First-principles data

compound; symmetry; case; theory; remark; result
WSTe; P-6m2; (0001) biaxial strain, ε = +1.2%; PBE+D3(BJ); -; mean atomic volume 20.9 Å³/atom
perovskite KMgF3; Pm-3m; -; DFT (r2SCAN); doubtful: it includes the strain energy of another functional's geometry; formation enthalpy -3.61 eV atom⁻¹